Computed values

compound	space group	method	result
triclinic Cr1 O6 V2	P-1, no. 2	r2SCAN+U	site moments (Cr) 2.42 μB
PuZr2F11	Ibam	r2SCAN	site moments (Pu) 4.46 μB
orthorhombic Co1 Rb1 S3 U1	Cmcm, no. 63	r2SCAN	site moments (Co) 1.93 μB; site moments (U) -1.99 μB
elpasolite Cs2NaPuCl6	-	r2SCAN+rVV10	site moments (Pu) 4.68 μB
orthorhombic Al3 Mn1	Pnma, no. 62	r2SCAN	site moments (Mn) 3.00 μB
tetragonal Cd1 Ce2 O2 Se2	P4_2/nmc, no. 137	r2SCAN	site moments (Ce) 0.92 μB
orthorhombic Co2 Pt2 V3	Cmmm, no. 65	r2SCAN	site moments (Co) -1.48 μB
K6CuF12	R-3	r2SCAN	site moments (Cu) 1.22 μB